crystal; theory; distance from Ga to N (the 4 nearest N) [Å]; stretching force constant between Ga and N (the 4 nearest N) [eV/Å²]
wurtzite GaN; DFT-r2SCAN; 1.95; 8.2